Simulation summary

HISS run on carbon in place of oxygen plus added hydrogen close to where amorphous Al2O3 meets the (001) surface of bixbyite-phase In2O3, in bixbyite In2O3, 2.5 Å from interface 1 (remark: one site in one model; shallow levels aren't counted; the passivant doesn't stay bonded at the defect; includes a wider rearrangement of the stack; its depth differs with its charge) finished: stable charge with the Fermi level at the VBM of bixbyite In2O3 = 7 e, stable charge with the Fermi level at the CBM of bixbyite In2O3 = -1 e